DFT results

r2SCAN gives AlAgAu₂ (space group P4/mmm) an absorptive part ε2 of the interband dielectric function averaged from 800 to 2500 nm of 36.
r2SCAN gives Sn₄PdNi₂ (space group R-3m) an absorptive part ε2 of the interband dielectric function averaged from 800 to 2500 nm of 27.